Calculated properties

SevenNet-l3i5 (machine-learned potential) predicts that CsBrF [I4/mmm, No. 139] has a formation energy of -1.90 eV per atom.
BLYP predicts that WMoCrN3 [R32, No. 155] (remark: doubtful: it includes the strain energy of another functional's geometry) has a formation energy of -0.42 eV per atom.
WC predicts that NaLiCu2Se2 [P4mm, No. 99] has a formation energy of -0.63 eV per atom.
PBE gives ScHf2Nb [Pmm2] a formation energy of 0.09 eV per atom.